Crystal & System & Theory & Remark & Result \\
\hline
bare TiN(100) slab & MoCl5 adsorbed on a full inhibitor layer of 1,3-diisopropylimidazol-2-ylidene (bound by IiPr → C9H15N2* + ½ H2; 1.7 per nm²), 1.78 nm² cell, gas at 10 Pa & transition-state theory on r2SCAN+rVV10 & not checked against measurements; its electronic state is in doubt; with estimated vibrations & log10 of the equilibrium fractional coverage by the intact molecule, ignoring reactions (400 °C) 0.0 \\
a-HfO2 with a surface OH coverage of 6.7 per nm² & reaction LaCp3 → La(C5H5)2* + C5H5* (LaCp3 = tris(cyclopentadienyl)lanthanum), 1.19 nm² cell & optB88-vdW//r2SCAN+rVV10 & r2SCAN+rVV10 missed its lab check on barriers; one patch of a glass that a learned potential made & activation barrier (from the adsorbed state) 0.70 eV; transition-state energy (relative to the separated reactants) -0.97 eV \\
clean (110) surface of tungsten & reaction [C4H9S]* + SiH3(NiPr2) → NiPr2* + [C4H9S]SiH3 (SiH3(NiPr2) = (diisopropylamino)silane) at a full inhibitor layer of butanethiol (bound by BuSH → C4H9S* + ½ H2; 6.1 per nm²), less one molecule per cell,, 1.48 nm² cell & optB88-vdW//r2SCAN+rVV10 & not checked against measurements; from a constrained structure, not a true saddle; the reference layer relaxed to a lower form & transition-state energy (relative to the separated reactants) 2.64 eV; activation barrier (from the adsorbed state) 3.33 eV \\
clean WC(0001) (W-terminated) & reaction Ru(tmm)(CO)3 → C7H5O3Ru* + H* (by C-H scission; Ru(tmm)(CO)3 = tricarbonyl(trimethylenemethane)ruthenium), 0.88 nm² cell, gas at 10 Pa & transition-state theory on optB88-vdW//r2SCAN+rVV10 & r2SCAN+rVV10 missed its lab check on sticking probabilities; with estimated vibrations & log10 of the reverse rate constant in s⁻¹ (250 °C) 3.5; log10 of the reaction probability per collision (250 °C) 0.0 \\
a-SiO2 with a surface OH coverage of 4.1 per nm² & HfCl4 adsorbed on a full inhibitor layer of phenol (bound by phenol + OH* → C6H5O* + H2O; 4.1 per nm²), less one molecule per cell,, 1.45 nm² cell & rev-vdW-DF2//r2SCAN+rVV10 & not checked against measurements; one patch of a glass that a learned potential made; the slab has a lower form & molecular adsorption energy (negative if bound) -0.53 eV \\
amorphous Si3N4 with 4.3 NH2 and 4.3 NH per nm² & MoCl5 adsorbed on a full inhibitor layer of phenol (bound by phenol → C6H5O* + H*; 1.7 per nm²), 1.16 nm² cell & rev-vdW-DF2//r2SCAN+rVV10 & not checked against measurements; one patch of a glass that a learned potential made; the slab has a lower form & molecular adsorption energy (negative if bound) -1.40 eV \\
clean (110) surface of molybdenum & reaction [C4H9S]* + Al(iBu)3 → iBu* + [C4H9S]Al(iBu)2 (Al(iBu)3 = triisobutylaluminium) at a full inhibitor layer of butanethiol (bound by BuSH → C4H9S* + ½ H2; 5.9 per nm²), less one molecule per cell,, 1.54 nm² cell, gas at 10 Pa & transition-state theory on rev-vdW-DF2//r2SCAN+rVV10 & not checked against measurements; a structure isn't fully relaxed; from a constrained structure, not a true saddle; the final products' energy is unknown; with estimated vibrations & log10 of the net rate per site in s⁻¹, ignoring competing reactions (150 °C) -48.8; log10 of the net rate per site in s⁻¹, ignoring competing reactions (250 °C) -40.2; log10 of the net rate per site in s⁻¹, ignoring competing reactions (350 °C) -34.3 \\
Si(100)-(2×1), with one OH and one H on each dimer, and every OH on the same side of the row & reaction O-H* + MoOCl4 → O-MoOCl3* + HCl, 1.18 nm² cell & r2SCAN+rVV10 & not checked against measurements; other bonds change too & reaction energy (from the separated reactants to the adsorbed products) -2.53 eV; reaction energy (from the separated reactants to the separated products) -2.24 eV; desorption energy of the gaseous product 0.29 eV \\
clean (111) surface of copper & reaction C6H9* + H2O → BuCCH + OH* at a full inhibitor layer of 1-hexyne (bound by BuCCH → C6H9* + ½ H2; 6.1 per nm²), 1.48 nm² cell & r2SCAN+rVV10 & this method missed its lab check on layers' densities and losses & transition-state energy (relative to the separated reactants) 0.55 eV; reaction energy (from the separated reactants to the adsorbed products) -0.01 eV \\
O-precovered Ru(0001) (θ = 0.25 ML, hcp hollows, 2×2 structure) & reaction [C4H9S]* + HfCl4 → Cl* + [C4H9S]HfCl3* at a full inhibitor layer of butanethiol (bound by BuSH → C4H9S* + ½ H2; 5.7 per nm²), less one molecule per cell,, 1.76 nm² cell, gas at 10 Pa & transition-state theory on r2SCAN+rVV10 & not checked against measurements; from a constrained structure, not a true saddle; the reference layer relaxed to a lower form; the top may be a constrained point on the way into the layer; with estimated vibrations & log10 of the prefactor of the reaction from the adsorbed state in s⁻¹ (250 °C) 12.7; log10 of the rate constant of the reaction from the adsorbed state in s⁻¹ (250 °C) -4.3 \\
rutile SnO2(110) terminated by 4.7 terminal and 4.7 bridging OH groups per nm² & (cyclopentadienyl)tris(dimethylamido)hafnium adsorbed, 1.29 nm² cell & r2SCAN+rVV10 & an electron probably moves on adsorption; sensitive to the slab's thickness & change in the cell's dipole moment on adsorption (positive if its positive end points outward) 0.38 e Å; zero-point correction to the adsorption energy 0.03 eV; harmonic entropy of adsorption (250 °C, 1 bar) -214 J/(mol K) \\
disordered RuO2 on Ru(0001) with an OH density of 3.8 nm⁻² (ruthenium native-oxide model) & bis(cyclopentadienyl)ruthenium adsorbed, 1.57 nm² cell & transition-state theory on r2SCAN+rVV10 & not checked against measurements; one patch of a glass that a learned potential made & Arrhenius activation energy of molecular desorption (250 °C) 1.00 eV; log10 of the prefactor of molecular desorption in s⁻¹ (250 °C) 16.7; log10 of the rate constant of molecular desorption in s⁻¹ (150 °C) 4.8; log10 of the rate constant of molecular desorption in s⁻¹ (250 °C) 7.1; log10 of the rate constant of molecular desorption in s⁻¹ (350 °C) 8.6; log10 of the rate constant of molecular desorption in s⁻¹ (450 °C) 9.7 \\
bare NiSi(010), in the setting Pnma, whose b is the shortest axis & reaction [C4H9S]* + Hf(NMe2)4 → NMe2* + [C4H9S]Hf(NMe2)3 (Hf(NMe2)4 = tetrakis(dimethylamido)hafnium) at a full inhibitor layer of butanethiol (bound by BuSH → C4H9S* + H*; 4.4 per nm²), less one molecule per cell,, 1.13 nm² cell, gas at 10 Pa & transition-state theory on optB88-vdW//r2SCAN+rVV10 & not checked against measurements; crowded by its periodic images; from a constrained structure, not a true saddle; the reference layer relaxed to a lower form; the slab has a lower form; with estimated vibrations & Arrhenius activation energy of the reaction from the adsorbed state (250 °C) 2.22 eV; log10 of the rate constant of the reaction from the adsorbed state in s⁻¹ (250 °C) -13.1 \\
amorphous MoO3 with 4.1 OH per nm² (a model of molybdenum's native oxide) & reaction O-H* + Ru(EtCp)(NC4H4) → O-Ru(NC4H4)* + EtCpH (Ru(EtCp)(NC4H4) = (ethylcyclopentadienyl)(pyrrolyl)ruthenium), 1.46 nm² cell, gas at 10 Pa & transition-state theory on optB88-vdW//r2SCAN+rVV10 & r2SCAN+rVV10 missed its lab check on sticking probabilities; one patch of a glass that a learned potential made & log10 of the net rate per site in s⁻¹, ignoring competing reactions (150 °C) -6.2; log10 of the net rate per site in s⁻¹, ignoring competing reactions (250 °C) -2.0; log10 of the net rate per site in s⁻¹, ignoring competing reactions (350 °C) -1.2; log10 of the net rate per site in s⁻¹, ignoring competing reactions (450 °C) -1.1 \\
wurtzite-type CoO(0001) surface with a bridging OH coverage of 5.7 nm⁻² (model of the native oxide of Co) & reaction O-H* + Hf(NMe2)4 → O-Hf(NMe2)3* + HNMe2 (Hf(NMe2)4 = tetrakis(dimethylamido)hafnium) at a full inhibitor layer of 3-hexyne (bound by hexyne + H* → C6H11*; 2.8 per nm²), 1.40 nm² cell, gas at 10 Pa & transition-state theory on optB88-vdW//r2SCAN+rVV10 & not checked against measurements; from a constrained structure, not a true saddle; this method nearly closes the oxide's gap; with estimated vibrations & log10 of the rate constant of the reaction from the adsorbed state in s⁻¹ (250 °C) -29.4 \\
hydroxylated wurtzite ZnO(0001) (5.6 bridging OH/nm²) & reaction O-H* + Hf(NMe2)4 → O-Hf(NMe2)3* + HNMe2 (Hf(NMe2)4 = tetrakis(dimethylamido)hafnium) at a full inhibitor layer of aniline (bound by aniline + OH* → C6H6N* + H2O; 4.9 per nm²), 1.44 nm² cell & optB88-vdW//r2SCAN+rVV10 & not checked against measurements; from a constrained structure, not a true saddle; the polar slab has an unscreened field & transition-state energy (relative to the separated reactants) 6.06 eV; activation barrier (from the adsorbed state) 6.93 eV; shift of the transition-state energy by the inhibitor (inhibited less uninhibited surface, each at its best site) 8.95 eV \\
pristine cubic TaN(100), distorted & Mo(C6H6)2 adsorbed, 1.54 nm² cell & RPBE//r2SCAN+rVV10 & not checked against measurements; a lower, reacted state exists; a structure isn't fully relaxed; its electronic state is in doubt; the ideal slab's distortion is peculiar to this cell & molecular adsorption energy (negative if bound) 0.92 eV \\
amorphous Ta2O5 with 4.7 OH/nm² after O-H* + Ru(dmpd)2 → O-Ru(dmpd)* + Hdmpd & reaction Ru(dmpd)* + H2 → RuH(dmpd)* + H* (with that H on an atom that held the fragment), 1.27 nm² cell & rev-vdW-DF2//r2SCAN+rVV10 & not checked against measurements; a lower path may exist; an unconfirmed saddle; one patch of a glass that a learned potential made; the adsorbed and transition states count from slightly different forms of the surface; the precursor's own reaction is doubtful; the slab has a lower form & activation barrier (from the adsorbed state) 1.10 eV \\
clean (111) surface of rhodium & MoO2Cl2 adsorbed on a full inhibitor layer of butanethiol (bound by BuSH → C4H9S* + ½ H2; 7.0 per nm²), 0.99 nm² cell & transition-state theory on optB88-vdW//r2SCAN+rVV10 & not checked against measurements; its electronic state is in doubt; r2SCAN+rVV10's magnetism here may be an artefact; with estimated vibrations & log10 of the rate constant of molecular desorption in s⁻¹ (250 °C) 12.2 \\
hydroxylated monoclinic ZrO2(-111), with 4.5 bridging OH per nm², carrying the product of O-H* + MoOCl4 → O-MoOCl3* + HCl & H2 adsorbed, 1.33 nm² cell & rev-vdW-DF2//r2SCAN+rVV10 & not checked against measurements & molecular adsorption energy (negative if bound) -0.15 eV \\
a-Al2O3 with a surface OH coverage of 7.2 per nm² & MoO2Cl2 adsorbed on a full inhibitor layer of (dimethylamino)dimethyl(3,3,3-trifluoropropyl)silane (bound by SiMe2(C2H4CF3)(NMe2) + H* → SiC5H10F3* + C2H7N; 1.8 per nm²), 1.11 nm² cell, gas at 10 Pa & transition-state theory on ωB97M-V//r2SCAN+rVV10 & not checked against measurements; one patch of a glass that a learned potential made; the slab has a lower form; with estimated vibrations & log10 of the equilibrium fractional coverage by the intact molecule, ignoring reactions (400 °C) -10.2 \\